Computed values

Q: What does MACE-MPA-0 (machine-learned potential) give for MgCdZn2O4 (space group P3m1)?
A: The C44 is 25.12 GPa, the ν (Hill average) is 0.371, the speed of sound (longitudinal, polycrystalline) is 5.393 km/s, the transverse sound velocity v_t of the polycrystalline aggregate is 2.443 km/s and the Debye characteristic temperature from elastic data is 345.3 K.